First-principles data

Compound  Case  Theory  Remark  Energy of the Al_Rh–v_Rh pair above the most favourable Al configuration there [eV]
diffusion of Al along the coincidence interface between Rh(111) and Ti-terminated TiN(111)  16:13 lattice match, 13.9° rotation, strains of -0.4% and -0.4% in TiN  r2SCAN  this method missed its lab check; an idealized interface; metastable, as the host can rebuild around the defect  1.40